1. Sc₂InYN₄ (Cmmm, no. 65): r2SCAN (remark: doubtful) hole mass (harmonic mean over directions) 0.475 m_e
2. GaB3P4 (Cm): PBEsol (remark: doubtful: the gap is so narrow that the bands may be inverted) hole mass (harmonic mean over directions) 0.325 m_e
3. VPb₂Br₆ (C2/m, no. 12): rMS-RPBEl hole mass (harmonic mean over directions) 1.752 m_e, largest spin moment on one atom 2.657 μB
4. ScAs₃Se₄Te₂ (Cm, no. 8): rVV10 (remark: doubtful: the gap is so narrow that the bands may be inverted) hole mass (harmonic mean over directions) 0.359 m_e